DFT results

interstitial H in amorphous In-Sb oxide (In:Sb = 5:1), mean over sites by DD-PBE0 (remark: a learned potential made the glass; not checked against measurements; in r2SCAN it would probably ionise first at some sites) → ΔE‡ of the lowest-barrier H hop among metals, defect charge -1 0.56 eV
substitutional fluorine impurity (F_O) in amorphous In-Ga-Zn-O of composition In:Ga:Zn = 1:2:1, mean across sites by HISS (remark: a learned potential made the glass; not checked against measurements; a lower hop is often missed; one hop doesn't show how mobile it is) → lowest single-hop migration barrier of F, charge +1 1.94 eV